First-principles data

* LiHg₂TlS₄ (lithium mercury thallium sulfide) in I4̄2m, no. 121: DFT-PBEsol hole eff. mass (directional harmonic avg.) 0.208 m_0, arithmetic mean of the Voigt and Reuss shear moduli 14.32 GPa, polycrystalline Young's modulus (Hill) 38.86 GPa, stiffness matrix element C11 53.79 GPa, stiffness matrix element C12 40.17 GPa, stiffness matrix element C13 40.25 GPa
* CdS (cadmium sulfide) in P4₂/mnm, no. 136, -1.2% axial strain in the [110] direction: DFT (r2SCAN) ε(0) 8.5 [measured: unstrained CdS (P63mc): static permittivity 9.3]
* Y3Au2Ga in P4/mmm, +0.75% uniaxial strain along [100]: DFT (LDA) atomic volume 21.6 Å^3/atom
* D022 Ni₃V, -1.5% (001) biaxial strain: DFT-PBEsol density of states N(E) averaged over approximately EF ± 0.2 eV 0.677 states/eV per atom, mean Fermi speed 2.784 10⁵ m/s, strain energy 5.550 meV/atom, average in-plane stress (tensile positive) -5.515 GPa
* Y₂Ga intermetallic in I4/mcm, no. 140: DFT (r2SCAN) density of states N(E) averaged over approximately EF ± 0.2 eV 1.318 states/eV per atom, intraband plasma frequency ωp (isotropic average) 3.035 eV, unscreened plasma energy in the basal plane 2.473 eV, bare c-axis plasma frequency ωp,c 3.926 eV, direction-averaged ρλ 17.17 10⁻¹⁶ Ω m², resistivity–mean free path product in the basal plane 20.65 10⁻¹⁶ Ω m²
* Co₆Ge₂Si in P6̄2m, no. 189: WC density of states N(E) averaged over approximately EF ± 0.2 eV 1.346 states/eV per atom, spin polarization near EF -58.68 %, maximum atom-resolved spin moment 0.920 μ_B
* LiHgBr₃ (lithium mercury bromide) in C2/m, no. 12, -0.5% (001) biaxial strain: CHGNet 0.3.0+D3(BJ) (machine-learned potential) atomic volume 28.3 Å^3/atom
* FeCo₄Mn intermetallic in P6/mmm, no. 191, uniaxial strain ∥ [0001]: +2.4%, transverse dimensions constant: PBEsol+SOC (remark: doubtful) magnetization M 0.67 μB per atom
* FH₂Na₃ in I4/mmm, no. 139: hybrid DFT (HSE06) calculated band-gap energy 5.10 eV
* MgLu₃O (magnesium lutetium oxide) in Pmmm, no. 47: DFT (LDA) density of states N(E) averaged over approximately EF ± 0.2 eV 0.779 states/eV per atom
* MnRh intermetallic in Pmma, no. 51: DFT-PBEsol (remark: not the ground state; doubtful) formation enthalpy -0.11 eV atom⁻¹
* Mn₂OsAl₃ intermetallic in P4/mmm, no. 123: DFT (r2SCAN) (remark: doubtful) formation enthalpy -0.37 eV atom⁻¹
* RbNaTeI6 in P312: rSCAN calculated lowest direct bandgap 2.237 eV
* ordered GeSe₀.₂₅Te₀.₇₅ in Cmmm, no. 65: PET-MAD-S 1.6 (machine-learned potential) bulk elastic modulus 52 GPa
* Br₂Cl₃IPb₃ in R3, no. 146: DFT (LDA) atomic volume 31.8 Å^3/atom
* NiTaO₄ (nickel tantalum oxide) in I4̄m2, no. 119: hybrid DFT (HSE06) (remark: doubtful: a missing or small moment may come from starting with too little spin, or none) calculated band-gap energy 0.00 eV